According to r2SCAN+D3(BJ), alpha-tin monoxide (P4/nmm) (remark: doubtful: it includes the strain energy of another functional's geometry) has an E_f of -1.42 eV atom⁻¹. As measured, SnO (P4/nmm) has a formation enthalpy of -280.7 kJ/mol (298 K). At the PW91 level, Ge_Al (next to 8 Al and 4 Mo) in tetragonal Al6MoNb (P4/mmm) (1 in 24) (remark: doubtful: it includes the strain energy of another functional's geometry) shows a substitution energy of 0.92 eV.